According to TASK, Zn replacing Al near the interface of an amorphous Al2O3 layer on amorphous InGaZnO4 (at a depth of 0.9 Å in amorphous Al2O3 from interface 1, 4-fold coordinated by O) (remark: one site in one model; one charge is only metastable; the glass itself may hold the carrier; includes a wider rearrangement of the stack; not converged with the cell's size; the same calculation in HSE06 missed its lab check) has a 0/-1 CTL referenced to the VBM of amorphous InGaZnO4 of 0.16 eV.

According to HSE06, a Si vacancy with added H near the interface of amorphous SiO2 on amorphous InGaZnO4 (1.8 Å into the a-SiO2 from interface 1) (remark: one site in one model; one charge is only metastable; includes a wider rearrangement of the stack; a broken-symmetry spin state; this method missed its lab check) has a +2/+1 CTL referenced to the VBM of amorphous InGaZnO4 of -0.07 eV.

According to HSE06, C replacing O near the interface of an amorphous HfO2 layer on amorphous InGaZnO4 (6.7 Å into the a-InGaZnO4 from interface 1) (remark: one site in one model; one charge is only metastable; a nearby site is lower; a lower state of another sort isn't counted; includes a wider rearrangement of the stack; this method missed its lab check) has a +4/+3 CTL referenced to the VBM of amorphous InGaZnO4 of 3.68 eV.